{"formula": "SrPbZn2F8", "sg": "I-4", "xc": "r²SCAN", "calculated band gap Eg [eV]": 5.44}
{"formula": "In2TeCl", "sg": "Pmmn", "xc": "HSE06", "calculated band gap Eg [eV]": 0.00}
{"formula": "Zr2ON2", "sg": "C2/m", "xc": "HSE06", "calculated band gap Eg [eV]": 2.81}
{"formula": "MgMn5O9F", "sg": "P1", "xc": "HSE06", "calculated band gap Eg [eV]": 2.96}
{"formula": "C12H12Cl2N2O4S", "sg": "P-1", "xc": "HSE06", "calculated band gap Eg [eV]": 4.38}
{"formula": "Tb2TiO5", "sg": "Pnma", "xc": "HSE06", "remark": "4f levels left out", "calculated band gap Eg [eV]": 5.20}
{"formula": "CrAmI6", "sg": "C2/m", "xc": "HSE06", "calculated band gap Eg [eV]": 1.24}
{"formula": "TlCoAsCl6", "sg": "P312", "xc": "HSE06", "calculated band gap Eg [eV]": 3.32}